First-principles data

Calculations on an unsupported orthorhombic TiO₂(100) film (α-PbO₂ type, Pbcn, 6 cation layers) (3 adsorbed H₂O per face per 27 Å² surface unit cell, indices based on a 4.5 × 5.5 × 4.9 Å unit cell) with LDA on r2SCAN+rVV10 geometries (remark: not checked against measurements; these methods wrongly put other TiO2 phases below rutile) yield an energy with respect to bulk rutile (P42/mnm) and gas-phase H₂O at 0 K of -294.2 meV per cation and a bulk energy difference ΔE (parent crystal minus P42/mnm rutile) of -28.2 meV per cation.